DFT results

With r2SCAN meta-GGA, we obtain for Mg2CuAu4In (R-3m) a worst-axis resistivity scaling figure of merit ρ0 × λ of 11.9 ×10⁻¹⁶ Ω m².

Calculations on RhRuYP2 (I-4m2) with r2SCAN meta-GGA yield a P 3p orbital occupancy per atom of 3.4 and an occupied P 3p band center relative to the Fermi level of -5.67 eV.

With r2SCAN meta-GGA, we obtain for Sn4Ir3NiBa2 (P-4m2) a worst-axis resistivity scaling figure of merit ρ0 × λ of 70.1 ×10⁻¹⁶ Ω m².

With r2SCAN meta-GGA, we obtain for Sn4Cu4Sc3 (Immm) a formation energy per atom of -0.43 eV/atom.

Calculations on AlAu2Hf3 (Fd-3m) with r2SCAN meta-GGA yield an ε2 at 0.5 eV excluding the intraband (Drude) term of 93, an ε2 at 0.75 eV excluding the intraband (Drude) term of 53, an ε2 at 1 eV excluding the intraband (Drude) term of 35, an ε2 at 1.25 eV excluding the intraband (Drude) term of 31, an ε2 at 1.5 eV excluding the intraband (Drude) term of 26 and an ε2 at 2 eV excluding the intraband (Drude) term of 20.

Calculations on Pt3FeSc2Si4 (P-4m2) with r2SCAN meta-GGA yield a magnetic moment per atom of 0.00 Bohr magnetons per atom.

Calculations on Ga5Tb3O12 (Ia-3d) with r2SCAN meta-GGA yield a K/G of 1.98, a longitudinal wave speed cL of 6.42 km s⁻¹, a speed of sound (transverse waves) of 3.53 km s⁻¹, a mean acoustic wave velocity of 3.93 km s⁻¹, a Debye characteristic temperature of 517 K and a theoretical minimum κL of 1.5 W/m-K.

With r2SCAN meta-GGA, we obtain for TiPdS2 (R-3m) a NN Pd–S separation of 2.28 angstrom and a NN Ti–S separation of 2.42 angstrom.

With r²SCAN+rVV10, we obtain for La5Se6 (C2/m) a CIE 1976 lightness of 46, an a* coordinate in CIELAB color space of -6, a color parameter b* of 3 and a C*ab of 7.

With r2SCAN meta-GGA, we obtain for La2Ir4AuGe3 (P-4m2) a bulk modulus K of 160 GPa.

With r²SCAN+rVV10, we obtain for HfAgBa2S5 (Cmc21) a Fermi-level DOS projected onto Ag 4d orbitals (per eV per Ag atom) of 0.43, a Fermi-level DOS projected onto Ba 5d orbitals (per eV per Ba atom) of 0.050, a Fermi-level DOS projected onto Hf 5d orbitals (per eV per Hf atom) of 0.048 and a Fermi-level DOS projected onto S 3p orbitals (per eV per S atom) of 0.39.

With r²SCAN+U, we obtain for La2ZnNiO6 (R-3) a G of 61.8 GPa, a Young's modulus of elasticity of 166 GPa, a Poisson's ratio σ of 0.34, a mass density of 7.19 g/cc, a bulk modulus of elasticity of 175 GPa and a universal anisotropy index (5G_V/GR + KV/KR − 6) of 0.83.

Calculations on CoCaP4O12 (C2/c) with r²SCAN+U yield a volume per atom of 12.9 Å3/atom.

Calculations on TiHfC (Pmmn) with r2SCAN meta-GGA yield a formation energy per atom of -0.70 eV/atom.

Calculations on Sr2Au7In2 (C2/m) with r2SCAN meta-GGA yield a volume per atom of 22.9 Å3/atom.

With r²SCAN+rVV10, we obtain for Y6Se3S2 (R-3m) a density of states at the Fermi level of 0.45 per eV per atom.